With PBE, we obtain for cubic Na4Cl3F (Pm-3m, #221) (remark: doubtful: the cell and its end members may not have kept one structure) an energy of mixing from NaCl and NaF in the Fm-3m structure of 76.44 meV/atom.
Calculations on B2 RhAl (Pm-3m) (-1% uniaxial strain along [111]) with PET-OMAD-S (machine-learned potential) yield an energy relative to the unstrained cell of 1.204 meV/atom and a uniaxial stress, positive in tension of -2.978 GPa.
Calculations on trigonal Au-Ag-In compound AuAg2In (P-3m1, #164) with PET-OMAD-S (machine-learned potential) yield an energy of formation of 0.02 eV/atom.
Calculations on tetragonal Ru-Ta-Al compound RuTaAl2 (I4/mmm, #139) with PBEsol yield a lowest optical phonon at the zone centre (negative if imaginary) of 130.2 cm⁻¹.
With PBE, we obtain for HgF2 (Fm-3m) (at 1.5 GPa) a mean electron mass of 0.27 m_e.
Calculations on ε-HfH2 (I4/mmm) (+0.8% biaxial strain in the (001) plane) with PBEsol yield a calculated band gap of 0.00 eV.
Calculations on hexagonal ordered MoSb0.5P0.5 (P-6m2, #187) with LDA yield a density of states within about 0.2 eV of the Fermi level of 0.577 states/eV per atom and a mean Fermi velocity of 4.938 10⁵ m/s.
Calculations on ScPb3Se4 (Pm-3m) with PBE yield an energy of formation of -0.68 eV/atom.